Calculated properties

alpha-GaN, pair made of fluorine on the nitrogen site and indium on the gallium site, most stable configuration of each charge state | r2SCAN (remark: not checked against measurements) | transition level above valence band (+2/0) 1.78 eV | pressure coefficient of the transition level's height above the valence band (+2/0) -7 meV/GPa | pressure coefficient of the transition level's depth below the conduction band (+2/0) 43 meV/GPa
bixbyite In2O3 (Ia-3, No. 206), pair made of tin on the indium site and the oxygen self-interstitial, most stable configuration of each charge state | HSE06 (remark: the pair may not be bound; not checked against measurements) | transition level above valence band (+2/+1) 0.41 eV | pressure coefficient of the transition level's height above the valence band (+2/+1) -19 meV/GPa | pressure coefficient of the transition level's depth below the conduction band (+2/+1) 56 meV/GPa
tetragonal rutile SnO2, silver on the tin site, total spin moment of 1 μB in the 0 charge state and 2 μB in the -1 charge state | r2SCAN (remark: this method missed its lab check) | transition level above valence band (0/-1) 0.88 eV | transition level below conduction band (0/-1) 0.90 eV
β-Si3N4 (P6_3/m, No. 176), pair made of a vacant nitrogen site and a hydrogen interstitial, N sublattice position coordinated by 3 Si atoms, mean separation 1.74 Å, total spin magnetization 1 μB (charge state -1), 0 μB (charge state -2), metastable state of the -2 defect | HSE06 (remark: one charge is never the lowest (negative U)) | transition level above valence band (-1/-2) 3.96 eV | transition level below conduction band (-1/-2) 1.81 eV
monoclinic HfO2, pair made of scandium on the hafnium site and a vacant oxygen site, 4-fold Hf-coordinated O site, mean distance 2.20 Å, total magnetic moment 0 μB for q = -1 and 1 μB for q = -2 | HISS (remark: the pair isn't bound at some charges; this method missed its lab check) | transition level above valence band (-1/-2) 6.33 eV | transition level below conduction band (-1/-2) 0.25 eV
wurtzite BeO (P63mc), interstitial Ag | G₀W₀@r²SCAN + r²SCAN relaxation energies (remark: a lower state may be missing; less sure for a partly filled d or f shell; the carriers may be the host's own; an unsure finite-size correction; the host's gap may be too narrow; not converged with the cell's size; not checked against measurements) | transition level above valence band (+2/+1) 2.24 eV
rocksalt PbSe (Fm-3m, No. 225), arsenic on the selenium site | r²SCAN+rVV10 with HSE06 band edges + a hydrogenic model with r²SCAN's band mass (remark: spin-orbit coupling matters here, and is left out; this method missed its lab check) | transition level above valence band (0/-1) 0.00 eV | transition level below conduction band (0/-1) 0.72 eV
zinc-blende GaAs (F-43m), N on As's site next to interstitial H, net spin 1 μB at charge 0 and 0 μB at charge -1, in a metastable form at charge 0 | DD-r²SCAN | transition level above valence band (0/-1) 0.77 eV | transition level below conduction band (0/-1) 0.57 eV
3C-GaP, rhodium on the gallium site | DD-RSH-CAM (remark: less sure for a partly filled d or f shell) | transition level above valence band (+1/0) 0.47 eV | transition level below conduction band (+1/0) 1.85 eV | transition level above valence band (0/-1) 1.29 eV | transition level below conduction band (0/-1) 1.02 eV | transition level above valence band (-1/-2) 1.62 eV | transition level below conduction band (-1/-2) 0.69 eV
Y on W's site beside an adatom of H in free-standing monolayer 2H-WS2 | dielectric-dependent range-separated hybrid r²SCAN (remark: the same atoms are lower as another defect; such values missed their lab check) | transition level above valence band (+1/0) 0.35 eV | transition level below conduction band (+1/0) 2.58 eV | transition level relative to the vacuum level (+1/0) -6.08 eV | transition level above valence band (0/-1) 1.29 eV | transition level below conduction band (0/-1) 1.64 eV | transition level relative to the vacuum level (0/-1) -5.14 eV
LiNbO3-type LiTaO3, gold interstitial | r²SCAN with HSE06 band edges (remark: a lower state may be missing; spin-orbit coupling matters here, and is left out; less sure for a partly filled d or f shell; an unsure finite-size correction; the host's gap is unsure; the guest may have taken a host atom's site) | transition level above valence band (+5/+4) 1.72 eV | transition level below conduction band (+5/+4) 3.71 eV
cubic BAs (F-43m), Ti on B's site, net spin 0 μB at charge +1 and 1 μB at charge 0, in a metastable form at charge +1 | HSE06 | transition level above valence band (+1/0) 0.30 eV | transition level below conduction band (+1/0) 1.53 eV
tetragonal InAlP2 (P-4m2, No. 115), platinum on the indium site | DD-RSH-CAM (remark: spin-orbit coupling matters here, and is left out; less sure for a partly filled d or f shell) | transition level above valence band (+1/0) 0.53 eV | transition level below conduction band (+1/0) 1.84 eV | transition level above valence band (0/-1) 1.11 eV | transition level below conduction band (0/-1) 1.26 eV | transition level above valence band (-1/-2) 1.74 eV | transition level below conduction band (-1/-2) 0.64 eV
cubic InAl3As4 (P-43m, No. 215), chlorine on the arsenic site, ordered phase of the alloy | r²SCAN with HSE06 band edges | transition level above valence band (+2/0) 1.22 eV | transition level below conduction band (+2/0) 0.93 eV
cubic diamond (C), pair made of substitutional beryllium and a hydrogen interstitial, total spin moment of 1 μB in the 0 charge state and 0 μB in the -1 charge state | DD-r²SCAN | transition level above valence band (0/-1) 0.92 eV | transition level below conduction band (0/-1) 4.67 eV
diamond-cubic Ge, pair made of substitutional boron and substitutional nitrogen, total spin moment of 2 μB in the -2 charge state and 1 μB in the -3 charge state | HISS (remark: one charge is never the lowest (negative U); the spin is unsure; it has rearranged away from the named sites; the pair isn't bound at some charges; this method missed its lab check) | transition level above valence band (-2/-3) 0.85 eV | transition level below conduction band (-2/-3) 0.21 eV
cubic MgZn7Se8 (F-43m, No. 216), silicon on the selenium site, ordered alloy, 16e site, 4 Zn neighbours at a mean 2.47 Å | DD-RSH-CAM | transition level above valence band (-1/-2) 2.51 eV | transition level below conduction band (-1/-2) 0.69 eV
rhombohedral Bi2Se3 (R-3m, No. 166), argon interstitial | r²SCAN+rVV10 with HSE06 band edges (remark: the carriers may be the host's own; a charge may not be stable; a lower state may be missing; the guest may have taken a host atom's site; spin-orbit coupling matters here, and is left out; this method missed its lab check) | transition level above valence band (+2/0) 0.04 eV | transition level below conduction band (+2/0) 0.77 eV
an extra Ni atom in amorphous ZrO2, mean over cells' lowest sites | r²SCAN+rVV10 on r²SCAN geometries (remark: not checked against measurements; a learned potential made the glass) | transition level above valence band (+3/+2) 0.52 eV | transition level above valence band (+2/+1) 2.61 eV | transition level above valence band (+1/0) 3.13 eV
manganese interstitial in amorphous Si3N4, cell average, taking the minimum-energy configuration from each cell | DD-PBE0 on r²SCAN geometries (remark: not checked against measurements; a learned potential made the glass; the guest binds to a flaw of the glass in some cells; this method may prefer other sites) | transition level above valence band (+2/0) 2.40 eV
c-Si, pair made of substitutional sulfur and an oxygen interstitial, most stable configuration of each charge state | DD-r²SCAN | transition level above valence band (+2/+1) 0.37 eV | pressure coefficient of the transition level's height above the valence band (+2/+1) 14 meV/GPa | pressure coefficient of the transition level's depth below the conduction band (+2/+1) -31 meV/GPa
single Ni atom adsorbed on free-standing monolayer 2H-MoS2 under −2% biaxial strain | r²SCAN+rVV10 + spin-orbit coupling (remark: such values missed their lab check) | transition level above valence band (+1/0) -0.05 eV | transition level below conduction band (+1/0) 1.97 eV | transition level relative to the vacuum level (+1/0) -6.08 eV | transition level above valence band (0/-1) 2.22 eV | transition level below conduction band (0/-1) -0.30 eV | transition level relative to the vacuum level (0/-1) -3.81 eV
zincblende ZnSe (F-43m, No. 216), arsenic on the selenium site, total spin moment of 0 μB in the +1 charge state and 1 μB in the 0 charge state | HISS (remark: this method missed its lab check) | transition level above valence band (+1/0) 0.40 eV | transition level below conduction band (+1/0) 2.46 eV
monoclinic ZrO2 (P21/c), Ni on Zr's site, net spin 1 μB at charge -1 and 2 μB at charge -2 | r2SCAN (remark: this method missed its lab check) | transition level above valence band (-1/-2) 1.18 eV | transition level below conduction band (-1/-2) 2.97 eV